Computed values

Crystal  Space group  Case  Functional  Remark  Result
MgHg2Te3  P3m1  Bi substituting for Te (site 3 of 6), 1 in 18  r2SCAN  doubtful: the moment doesn't fit the electron count, so bands are partly filled on this k-mesh  net magnetic moment of the simulation cell (spin only) 0.531 Bohr magnetons; maximum atom-resolved spin moment 0.094 Bohr magnetons
ScPt2Zn  I4/mmm  neutral Pt-on-Sc antisite, 32-atom cell  HSE06  -  electronic DOS in a window of about ±0.4 eV centered on the Fermi energy 0.217 states/eV per atom
Sn3Ta2S2Se8  P3m1  N_S defect (next to 3 Ta), 1 in 6  r²SCAN+D3(BJ)  -  unit cell dimension a 3.671 Å; c-axis lattice parameter 30.79 Å; ⟨d⟩ from the doped site to its 3 NNs 2.014 Å; per-atom volume change ΔV/V_0 -0.079 %
Cs2TiClBr5  I4mm  (100) surface, 14.9 Å film  HSE06  -  average nearest-neighbor distance 2.740 Å; slab thickness d between the centres of the outermost atoms 14.99 Å; smallest interatomic separation 2.318 Å